Computed values

We ran HSE06 on Zn replacing Al adjacent to Y replacing Al (Zn(Al)–Y(Al)) in corundum (aluminium oxide) (charge +1, spin 1, about C1 symmetry, nucleus: O with 4 Al at 1.86 to 2.00 Å, 4.7 Å from the atom with the most spin) and found that its isotropic ¹⁷O hyperfine coupling a is -5.43 MHz, its axial ¹⁷O hyperfine coupling b (A∥ = a + 2b) is -6.08 MHz, its quadrupole coupling eQVzz/h of ¹⁷O is 1.54 MHz, its field-gradient asymmetry η is 0.83, its net spin on the atom (in its Voronoi cell) is 0.067 electrons and its net s spin on the atom (in its PAW sphere) is 0.002 electrons. When interstitial O adjacent to Si replacing Hf (O(i)–Si(Hf)) in polar orthorhombic hafnium dioxide (Pca21) (charge -1, spin 1/2, about C1 symmetry, nucleus: O with 1 Si at 1.76 Å, 1 O at 1.98 Å and 2 Hf at 2.13 to 2.26 Å, part of the defect and with the most spin) is calculated with PBEsol on HSE06 geometries (remark: this charge is never the stable one; the electron may be partly the host's own), the isotropic ¹⁷O hyperfine coupling a is -45.9 MHz, the axial ¹⁷O hyperfine coupling b (A∥ = a + 2b) is -73.1 MHz and the net spin on the atom (in its Voronoi cell) is 0.441 electrons.